Calculated properties

| compound | system | method | remark | result |
|---|---|---|---|---|
| HI* → H* + I* on CH2CHCH2-precovered Ir(111) (2.9 CH2CHCH2/nm²) | 1.03 nm² of surface per periodic cell | harmonic transition-state theory on RPBE//rev-vdW-DF2 | no saddle, as the path falls straight to the products | log10 of the reverse rate constant in s⁻¹ at 300 °C, per site at unit coverages 2.8 |
| a free-standing (112) film of 8 cation layers cut from tetragonal (P42/nmc) HfO2 | indexed on a 3.6 × 3.6 × 5.2 Å cell, with 1 H2O taken up on each face per 36 Å² cell | r2SCAN+rVV10 | not checked against measurements; it may have no barrier to the lower form; only metastable | absolute off-diagonal component of the surface stress tensor, with one axis along the 5.04 Å cell edge 0.03 N/m |